Simulation summary

VF3 (vanadium(III) fluoride) in Pm-3m by r2SCAN-L -> near-Fermi-level density of states (DOS, window half-width ≈ 0.4 eV) 0.620 states/eV per atom, spin polarization ratio near the Fermi energy 100 %, largest local spin magnetic moment μ_spin 1.869 Bohr magnetons
Pt2NiCu3 in C2/m by r2SCAN -> near-Fermi-level density of states (DOS, window half-width ≈ 0.4 eV) 0.644 states/eV per atom
MgAg2TeSe4 in Imma by r2SCAN -> near-Fermi-level density of states (DOS, window half-width ≈ 0.4 eV) 0.272 states/eV per atom
Mo2CoNi in I4/mmm, neutral Co-on-Mo antisite (CoMo), 32-atom cell by PBEsol -> near-Fermi-level density of states (DOS, window half-width ≈ 0.4 eV) 0.973 states/eV per atom, spin polarization ratio near the Fermi energy 2.47 %, net magnetic moment of the simulation cell (spin only) 6.061 Bohr magnetons, largest local spin magnetic moment μ_spin 0.952 Bohr magnetons
InCoTiSe3 in P21/m, neutral In self-interstitial (In_i), 36-atom cell by AM05 -> near-Fermi-level density of states (DOS, window half-width ≈ 0.4 eV) 0.548 states/eV per atom, spin polarization ratio near the Fermi energy -21.93 %, net magnetic moment of the simulation cell (spin only) 5.233 Bohr magnetons, largest local spin magnetic moment μ_spin 1.000 Bohr magnetons
La3RhPt2Sn3 in P31m, neutral Pt self-interstitial (Pt_i), 27-atom cell by PBEsol -> near-Fermi-level density of states (DOS, window half-width ≈ 0.4 eV) 0.437 states/eV per atom
Zr6Bi2As in P31m, P dopant on a Bi site (PBi), 1 in 6 by OFR2 -> near-Fermi-level density of states (DOS, window half-width ≈ 0.4 eV) 0.778 states/eV per atom
MgTaRh2 in I4/mmm, neutral missing Ta atom (VTa), 32-atom cell by HSE06 -> near-Fermi-level density of states (DOS, window half-width ≈ 0.4 eV) 0.334 states/eV per atom
Sc4NiCu2Ga in R-3m, neutral missing Ga atom (VGa), 32-atom cell by BEEF-vdW -> near-Fermi-level density of states (DOS, window half-width ≈ 0.4 eV) 0.801 states/eV per atom
La2AuSi2 in C2/m by r2SCAN -> near-Fermi-level density of states (DOS, window half-width ≈ 0.4 eV) 0.629 states/eV per atom
Ca3Ag2Zn in Cmmm, neutral H interstitial, 24-atom cell by r2SCAN -> near-Fermi-level density of states (DOS, window half-width ≈ 0.4 eV) 0.623 states/eV per atom
A15 niobium-germanium, Li dopant on a Ge site (LiGe), 6.25% Li by TM (remark: doubtful: the average over energy may be far from the value at the Fermi level itself, and can even change the other way) -> near-Fermi-level density of states (DOS, window half-width ≈ 0.4 eV) 1.085 states/eV per atom